Task: estimate the PBEsol result for InGaAl4N3P3 (Cm) (under uniaxial strain of +1.5% in the [100] direction).
Answer: E(ε) − E(0) 1.697 meV/atom and uniaxial stress (+ tensile, − compressive) 2.315 GPa

Q: What does r2SCAN give for AlB2PAs2 (Imm2) (under uniaxial strain of -1% in the [010] direction)?
A: The E(ε) − E(0) is 1.180 meV/atom and the uniaxial stress (+ tensile, − compressive) is -2.357 GPa.

Q: What does PET-OMat-S (machine-learned potential) give for Ti3InN (Pm-3m) (under biaxial strain of -1% in the (001) plane)?
A: The E(ε) − E(0) is 1.476 meV/atom and the average of the two in-plane principal stresses (tension taken as positive) is -1.570 GPa.

Q: What does r²SCAN+D3(BJ)-ATM give for delafossite ScCuO2 (R-3m) (under uniaxial strain of -2.4% in the [1-100] direction)?
A: The E(ε) − E(0) is 4.361 meV/atom and the uniaxial stress (+ tensile, − compressive) is -4.604 GPa.

Q: What does PET-OMat-S (machine-learned potential) give for ordered Sc0.25Ga0.5Al0.25N (P-42m) (under biaxial strain of -2.4% in the (100) plane)?
A: The E(ε) − E(0) is 9.482 meV/atom and the average of the two in-plane principal stresses (tension taken as positive) is -5.348 GPa.

Task: estimate the r2SCAN result for In3Al2GaSb6 (P31m) (under biaxial strain of -0.75% in the (0001) plane).
Answer: E(ε) − E(0) 1.249 meV/atom and average of the two in-plane principal stresses (tension taken as positive) -0.839 GPa

Task: estimate the rev-vdW-DF2 result for TiNiGe (Pnma) (under biaxial strain of -1.5% in the (001) plane).
Answer: E(ε) − E(0) 5.597 meV/atom and average of the two in-plane principal stresses (tension taken as positive) -4.301 GPa

Task: estimate the GFN1-xTB (tight binding) result for ordered In0.5Al0.5P0.75As0.25 (R3m) (under uniaxial strain of -1% in the [0001] direction).
Answer: E(ε) − E(0) 0.578 meV/atom and uniaxial stress (+ tensile, − compressive) -0.763 GPa